{"formula": "Ni7Pd2Fe2Mn", "sg": "P4mm, #99", "case": "under biaxial strain of +2% in the (001) plane, other dimensions fixed", "xc": "PET-OMat-S (machine-learned potential)", "ΔE vs. the undeformed cell [meV atom⁻¹]": 10.82, "average in-plane normal stress (+ tensile, − compressive) [GPa]": 6.946}
{"formula": "AlAuTe2", "sg": "P3m1, #156", "case": "under biaxial strain of -1.2% in the (0001) plane", "xc": "MACE-MPA-0 (machine-learned potential)", "ΔE vs. the undeformed cell [meV atom⁻¹]": 1.602, "average in-plane normal stress (+ tensile, − compressive) [GPa]": -0.686}